Computed values

Formula & Symmetry & System & Functional & Remark & Result \\
\hline
ordered Mg$_{0.75}$Zn$_{0.25}$O & P$\bar{4}$3m & Mg$_{\mathrm{i}}$ & r²SCAN with HSE06 band edges & further charges may be stable & unpaired electrons (charge +2) 0.00; unpaired electrons (charge +1) 1 \\
La$_{3}$YO$_{6}$ & Ia$\bar{3}$ & V$_{\mathrm{O}}$ & r²SCAN with HSE06 band edges & further charges may be stable & unpaired electrons (charge +2) 0.00; unpaired electrons (charge +1) 1; unpaired electrons (charge 0) 0.00 \\
BaZr$_{2}$F$_{10}$ & C2/c & Ta$_{\mathrm{Zr}}$ & r²SCAN with HSE06 band edges & - & unpaired electrons (charge +1) 0.00; unpaired electrons (charge 0) 1 \\
Y$_{2}$Mo$_{3}$O$_{12}$ & P$\bar{4}$2$_{1}$m & O$_{\mathrm{i}}$ & r²SCAN with HSE06 band edges & - & unpaired electrons (charge +2) 0.00; unpaired electrons (charge +1) 1; unpaired electrons (charge 0) 0.00; unpaired electrons (charge -1) 1; unpaired electrons (charge -2) 0.00 \\
cubic La2O3 & Ia-3 & Mg on La's site, site 8a at 0 0 0 & r²SCAN with HSE06 band edges & - & unpaired electrons (charge +2) 1; unpaired electrons (charge +1) 0.00; unpaired electrons (charge -1) 0.00 \\
BaAl$_{4}$O$_{7}$ & Pmn2$_{1}$ & N$_{\mathrm{O}}$, on the 4b lattice site at 0.22, 0.86, 0.33 & r²SCAN with HSE06 band edges & - & unpaired electrons (charge +3) 0.00; unpaired electrons (charge +2) 1; unpaired electrons (charge +1) 0.00; unpaired electrons (charge 0) 1; unpaired electrons (charge -1) 0.00 \\
beta-HfMo$_{2}$O$_{8}$ & - & Nb$_{\mathrm{Mo}}$ & r²SCAN with HSE06 band edges & further charges may be stable & unpaired electrons (charge +2) 1; unpaired electrons (charge +1) 0.00; unpaired electrons (charge -1) 0.00 \\
rock-salt CaS & Fm$\bar{3}$m & N$_{\mathrm{S}}$ & r²SCAN with HSE06 band edges & further charges may be stable & unpaired electrons (charge +2) 1; unpaired electrons (charge 0) 1; unpaired electrons (charge -1) 0.00 \\
zinc-blende BeSe & - & Se$_{\mathrm{i}}$ & r²SCAN with HSE06 band edges & - & unpaired electrons (charge +2) 0.00; unpaired electrons (charge +1) 1; unpaired electrons (charge 0) 0.00 \\
GaSe & P$\bar{6}$m2 & N$_{\mathrm{Se}}$, on the 2i site with fractional coordinates 2/3, 1/3, 0.15 & r²SCAN+rVV10 with HSE06 band edges & - & unpaired electrons (charge 0) 1; unpaired electrons (charge -1) 0.00 \\
half-Heusler YPdBi & F$\bar{4}$3m & N$_{\mathrm{Bi}}$ & r²SCAN with HSE06 band edges & further charges may be stable & unpaired electrons (charge -1) 1 \\
La$_{3}$ZnGaSe$_{7}$ & P6$_{3}$ & Mg$_{\mathrm{Ga}}$ & r²SCAN+rVV10 with HSE06 band edges & further charges may be stable & unpaired electrons (charge 0) 1; unpaired electrons (charge -1) 0.00 \\
ScAl7N8 & Cm & O on N's site, site 2a at 0.76 0 0.65 & r²SCAN with HSE06 band edges & further charges may be stable & unpaired electrons (charge +1) 0.00; unpaired electrons (charge 0) 1 \\
RbBaScSi3O9 & P21/c & Rb vacancy & r²SCAN with HSE06 band edges & further charges may be stable & unpaired electrons (charge 0) 1; unpaired electrons (charge -1) 0.00 \\
2H-BaNiO3 & P63/mmc & Cl on O's site & r²SCAN with HSE06 band edges & further charges may be stable & unpaired electrons (charge +1) 0.00; unpaired electrons (charge 0) 1 \\
half-Heusler TbPtSb & - & O$_{\mathrm{Sb}}$ & r²SCAN with HSE06 band edges & - & unpaired electrons (charge 0) 1; unpaired electrons (charge -1) 0.00 \\
cubic InP & F$\bar{4}$3m & As$_{\mathrm{i}}$ & r²SCAN+rVV10 with HSE06 band edges & further charges may be stable & unpaired electrons (charge +3) 0.00; unpaired electrons (charge +1) 0.00; unpaired electrons (charge 0) 1; unpaired electrons (charge -1) 0.00 \\
2H-WSe$_{2}$ & P6$_{3}$/mmc & P$_{\mathrm{W}}$ & r²SCAN+rVV10 with HSE06 band edges & further charges may be stable & unpaired electrons (charge 0) 1; unpaired electrons (charge -1) 0.00 \\
Sr$_{3}$Ta$_{6}$Si$_{4}$O$_{26}$ & P$\bar{6}$2m & Al$_{\mathrm{Si}}$ & r²SCAN with HSE06 band edges & further charges may be stable & unpaired electrons (charge 0) 1; unpaired electrons (charge -1) 0.00 \\
Mg$_{2}$P$_{2}$Se$_{6}$ & R$\bar{3}$ & V$_{\mathrm{P}}$ & r²SCAN+rVV10 with HSE06 band edges & - & unpaired electrons (charge +1) 0.00; unpaired electrons (charge 0) 1; unpaired electrons (charge -1) 0.00; unpaired electrons (charge -3) 0.00 \\
CaPdP2O7 & Imma & Y on Ca's site & r²SCAN with HSE06 band edges & - & unpaired electrons (charge +1) 0.00; unpaired electrons (charge 0) 1 \\
MgCoBO$_{4}$ & Pnma & Be$_{\mathrm{B}}$ & r²SCAN with HSE06 band edges & further charges may be stable & unpaired electrons (charge 0) 1; unpaired electrons (charge -1) 0.00 \\
double perovskite Ca$_{2}$MgWO$_{6}$ & - & Li$_{\mathrm{Mg}}$ & r²SCAN with HSE06 band edges & - & unpaired electrons (charge +3) 0.00; unpaired electrons (charge 0) 1; unpaired electrons (charge -1) 0.00 \\
MgO & Fm$\bar{3}$m & S$_{\mathrm{O}}$ & r²SCAN with HSE06 band edges & further charges may be stable & unpaired electrons (charge +1) 1; unpaired electrons (charge 0) 0.00 \\